VZrN [#129], face: (0 0 1), rich: N by r2SCAN => surface energy of the most stable (001) termination in the N-rich limit 1.35 J m-2, work function of the most stable (001) termination in the N-rich limit 1.82 eV
Hf3GaN2 [#194], face: (0 0 1), rich: N by r2SCAN => surface energy of the most stable (001) termination in the N-rich limit 1.77 J m-2, work function of the most stable (001) termination in the N-rich limit 4.19 eV
MoMgN2 [#194], face: (0 0 1), rich: N by r2SCAN => surface energy of the most stable (001) termination in the N-rich limit 2.73 J m-2